Q: What does r²SCAN give for W2MoN5 (space group Cm, No. 8)?
A: The formation enthalpy is -0.49 eV/atom.

Q: What does r²SCAN+rVV10 give for the (116) facet of CdSn2As2 (space group I4_1/amd, No. 141)?
A: The E_surf is 0.53 J m-2.

Task: estimate the r²SCAN result for Eu3Dy2Si3 (space group I4/mcm, No. 140).
Answer: density ρ 6.79 g cm⁻³, formation energy with respect to competing phases 12 meV/atom and total density of states (TDOS) at E_F 0.48 per eV per atom

Q: What does r²SCAN give for ZnBeSe2 (space group I-42d)?
A: The total magnetic moment per atom is 0.00 μB per atom.

Task: estimate the r²SCAN result for LiTa12O12 (space group Im-3m).
Answer: atomic volume 12.1 Å^3/atom

Q: What does r²SCAN give for the (10-11) facet of HfTa2Co9 (space group P-3m1, No. 164)?
A: The E_surf is 2.63 J m-2.

Task: estimate the HSE06 with spin-orbit coupling result for LiBi2AsTe2 (space group P-3m1).
Answer: bandgap calculated using HSE06 with SOC 0.00 eV and E_inv (HSE06, negative for inverted bands) -0.38 eV

Q: What does r²SCAN give for the (112) facet of Ni5SiB2 (space group I4/mcm, No. 140) (spin polarisation off)?
A: The workfunction is 4.70 eV.

Task: estimate the r²SCAN result for Co3Ni2Cu8 (space group R-3m, No. 166).
Answer: density ρ 9.21 g cm⁻³, formation energy with respect to competing phases 43 meV/atom, atomization energy per atom 4.17 eV/atom and total density of states (TDOS) at E_F 0.66 per eV per atom

Q: What does r²SCAN give for HfAlC (space group P4/nmm, No. 129)?
A: The atomic volume is 13.7 Å^3/atom.

Task: estimate the GGA-PBEsol result for Co2Rh (space group Pnma, No. 62).
Answer: formation enthalpy 0.06 eV/atom

Q: What does r²SCAN give for B2 ScIr?
A: The total magnetic moment per atom is 0.00 μB per atom.